Calculated properties

At the DFT-r2SCAN level, an O atom (bonded to 1 In, 1 Ga and 2 Zn; 3.94 Å from the defect) at interstitial H (charge -1; as H on metal; nearest metals Zn at 1.6 Å, Zn at 1.7 Å, Ga at 2.7 Å, Zn at 3.1 Å and In at 3.1 Å) in amorphous InGaZnO4 of low density (5.24 g/cm³) (remark: such values missed their lab check; a learned potential made the glass; usually not the lowest form at this charge) shows a quadrupole coupling C_Q of ¹⁷O of 2.33 MHz and a field-gradient asymmetry η of 0.34.